Simulation summary

MgO2Zn (Pna2_1) by r2SCAN+rVV10 -> ρ 4.31 g/cm³, energy relative to competing phases 63 meV/atom, E_coh per atom 4.58 eV/atom
Au2NbRh2Ti2 (I4/mmm) by r²SCAN -> modulus of rigidity 54 GPa, elastic modulus (E) 148 GPa
Co5O12Te3 (P3) by r2SCAN+U+rVV10 -> energy per unit area required to peel a layer from the bulk 20.0 meV/Å²
LiMg4InO6 (Cmmm) by r2SCAN+rVV10 -> magnetic moment 0.00 Bohr magnetons per atom
SeSiTi (P4/nmm) by PBEsol -> bulk modulus 122 GPa
C2Se2WY2 (I4/mmm) by r²SCAN -> bulk modulus 96 GPa
Ir16LiO48Sr7 (Cm) by HSE06 -> calculated electronic band gap 0.27 eV
Ag3F4 (R-3m) by r2SCAN+rVV10 -> ρ 7.02 g/cm³, energy relative to competing phases 44 meV/atom, E_coh per atom 3.08 eV/atom, Fermi-level density of states 0.67 per eV per atom
Ag2Li4Mg2Na3SrTe8 (C2/m), (201)-oriented surface by r²SCAN -> vacuum work function 4.71 eV
AsBiSe (Pnma), (100)-oriented surface by r2SCAN+rVV10 -> vacuum work function 4.40 eV
BiHfTaO6 (Pna21) by r²SCAN -> formation energy per atom -2.87 eV/atom
C6O2Zr7 (P-3m1) by r²SCAN -> formation energy per atom -1.47 eV/atom
S18Zn19 (P-4m2) by r²SCAN -> magnetic moment 0.00 Bohr magnetons per atom
BaNbO6RbZr (P4/nmm) by r²SCAN -> ion-clamped dielectric constant (r²SCAN) 4.85
InGaSbAs (Pna21) by HSE06 -> magnetic moment 0.00 Bohr magnetons per atom
O7PbSm2Zr (P4_122), neutral V_O center, O-rich by r²SCAN -> energy of formation 2.19 eV
S2Si (C2/c) by r2SCAN+rVV10 -> minimum CB to CB+1 separation ΔE_min around the CBM 0.00 eV, m*e along the lightest axis 0.48 m_e, heaviest principal electron mass 3.20 m_e, magnitude of the exchange splitting of the conduction band edge 0.00 eV, energy of the next band above the CBM at the same k-point, relative to the CBM 0.12 eV, minimum splitting between the top two valence bands near the VBM 0.11 eV
HfO8Ti3 (C222) by HSE06 -> calculated Eg (direct) 3.80 eV
PdCu6Au6Zn3 (P4/mmm) by r²SCAN (remark: with spin-orbit coupling) -> energy relative to competing phases 41 meV/atom
BiO4Sb (Pnna), (010)-oriented surface by r²SCAN -> surface energy per unit area 0.78 J/m²
O17Sn4W4 (P1) by r2SCAN+U -> modulus of rigidity 44 GPa, elastic modulus (E) 109 GPa
LaNa6Sb3 (R-3m) by r²SCAN -> ρ 3.92 g/cm³, energy relative to competing phases 41 meV/atom, E_coh per atom 2.53 eV/atom
Al2Mn (C2/c) by r²SCAN -> bulk modulus 96 GPa
ReCo3Ge5Te3 (Pc), (100) surface, no spin by r²SCAN (remark: may be polar) -> surface energy per unit area 0.87 J/m²